DFT results

gas-phase silylation Mo((CH3)3CN)2(N(CH3)2)2 + SiH4 → Mo((CH3)3CN)2(N(CH3)2)(SiH3) + HN(CH3)2
functional: r2SCAN-D4//ωB97X-D3(BJ)
remark: not checked against measurements
activation enthalpy at 298 K (from separated reactants, singlet path): 117.1 kJ/mol

gas-phase reaction Ga(NEtMe)3 + HF → GaF(NEtMe)2 + HNEtMe
functional: CCSD(T)//PBE0-D3(BJ)
remark: not checked against measurements; the reactants first form a complex; the barrier from the reactants' complex may be much higher
activation enthalpy at 298 K (one step, from separated reactants): -42.3 kJ/mol

gas-phase reaction AsH2(NHtBu) → AsH + tBuNH2
functional: ωB97M-V//PBE0-D3(BJ)
remark: not checked against measurements; the products need a change of spin
activation enthalpy at 298 K (one step): 186.2 kJ/mol
Gibbs energy of activation at 298 K and 1 bar (one step): 186 kJ/mol
Gibbs energy of activation at 500 K and 1 bar (one step): 186 kJ/mol
Gibbs energy of activation at 700 K and 1 bar (one step): 187 kJ/mol

ligand-exchange pathway from SiF$_4$ + Zn(C$_2$H$_5$)$_2$ to SiF$_3$CH$_2$CH$_3$ + Zn(C$_2$H$_5$)F in the gas phase
functional: r2SCAN-D4//ωB97X-D3(BJ)
remark: not checked against measurements
activation enthalpy at 298 K (from separated reactants, singlet path): 69.4 kJ/mol

gas-phase reaction HfCp2Me2 + NH3 → HfCp2Me(NH2) + CH4
functional: CCSD(T)//PBE0-D3(BJ)
remark: not checked against measurements; the barrier from the reactants' complex may be much higher
activation enthalpy at 298 K (one step, from separated reactants): 76.9 kJ/mol

the gas-phase reaction SiMe2Cl2 + H2O → SiMeCl2(OH) + CH4
functional: ωB97M(2)//PBE0-D3(BJ)
remark: not checked against measurements; the barrier from the reactants' complex may be much higher
activation enthalpy at 298 K (one step, from separated reactants): 193.7 kJ/mol

gas-phase reaction Nb(OEt)5 → Nb(OH)(OEt)4 + C2H4
functional: ωB97M-V//PBE0-D3(BJ)
remark: not checked against measurements
activation enthalpy at 298 K (one step): 258.0 kJ/mol
Gibbs energy of activation at 298 K and 1 bar (one step): 255 kJ/mol
Gibbs energy of activation at 500 K and 1 bar (one step): 252 kJ/mol
Gibbs energy of activation at 700 K and 1 bar (one step): 250 kJ/mol

gas-phase oxidative addition of CH$_3$OH to RhCl(CO) to form RhH(CH$_3$O)Cl(CO)
functional: CCSD(T)//ωB97X-D3(BJ)
remark: the same calculation in ωB97M-V missed its lab check on activation energies; its basis overbinds saddles with such heavy atoms, so the barrier is probably too low
activation enthalpy at 298 K (from separated reactants, triplet path): 127.7 kJ/mol

gas-phase reaction GeH3(OiPr) → GeH2 + iPrOH
functional: ωB97M-V//PBE0-D3(BJ)
remark: not checked against measurements
activation enthalpy at 298 K (one step): 231.6 kJ/mol
Gibbs energy of activation at 298 K and 1 bar (one step): 232 kJ/mol
Gibbs energy of activation at 500 K and 1 bar (one step): 232 kJ/mol
Gibbs energy of activation at 700 K and 1 bar (one step): 232 kJ/mol

gas-phase reaction Hf(NiPr2)4 → Hf(NHiPr)(NiPr2)3 + propene
functional: r2SCAN-D4//PBE0-D3(BJ)
remark: not checked against measurements
activation enthalpy at 298 K (one step): 263.1 kJ/mol

gas-phase reaction WO(OiPr)4 → W(O)H(OiPr)3 + Me2CO
functional: PBE0-D3(BJ)
remark: not checked against measurements
activation enthalpy at 298 K (one step): 180.3 kJ/mol
activation entropy at 298 K and 1 bar (one step): -8 J/(mol K)

gas-phase abstraction reaction of WF$_6$ with SiH$_3$ to give WF$_5$ and SiH$_3$F
functional: ωB97M-V//ωB97X-D3(BJ)
remark: this method missed its lab check on activation energies; strong spin-orbit coupling is left out
activation enthalpy at 298 K (from separated reactants, doublet path): 27.8 kJ/mol